Calculated properties

At the r²SCAN level, NbW₃Be₈ (P3m1) shows a mean imaginary dielectric constant ε₂ due to interband transitions at wavelengths of 800 to 2500 nm of 37.
At the r²SCAN level, CoIr₇ (Fm-3m) shows a nearest-neighbour Co–Ir distance of 2.70 Å and a shortest Ir–Ir distance of 2.70 Å.
At the r²SCAN level, TiFe₃Al₂ (P4/mmm) shows a volume dependence of the magnetic moment, ∂ln m/∂ln V of 2.20 and a bulk modulus under hydrostatic loading of 160 GPa.
According to r2SCAN+rVV10, La4SbTe3 (Cmmm) has a calculated energy gap of 0.0 eV.
According to HSE, PbMn₃(PO₄)₃ (Imma) has a maximum absolute local magnetic moment on Mn (atomic-sphere integration) of 4.25 Bohr magnetons.
At the r²SCAN level, Sc₈Ni₂Au (C2/m) shows a ρλ along the worst axis of 68.0 ×10⁻¹⁶ Ω m².
At the r²SCAN level, Sr₂Ag₇Al₃ (P2/m) shows a mean atoms-in-molecules (AIM) basin volume for Sr of 19.4 Å³, a mean atoms-in-molecules (AIM) basin volume for Ag of 23.3 Å³ and a mean atoms-in-molecules (AIM) basin volume for Al of 16.0 Å³.
At the r2SCAN+rVV10 level, BeRe2O8 (P-3m1) shows an enthalpy of formation of -1.9 eV per atom.